First-principles data

BeHg3Te4 (space group No. 215) was studied in HSE06 hybrid DFT, where its calculated smallest direct band-gap energy E_g,dir equals 0.93 eV and its calculated E_gap with SO coupling equals 0.63 eV.

In experiments on SiTe (amorphous), the optical gap is 1.24 eV (mobility edge to mobility edge transition, pump-probe reflectivity). Within HSE06 hybrid DFT, silicon monotelluride (space group No. 36) is found to have a calculated smallest direct band-gap energy E_g,dir of 1.05 eV and a calculated E_gap with SO coupling of 0.91 eV.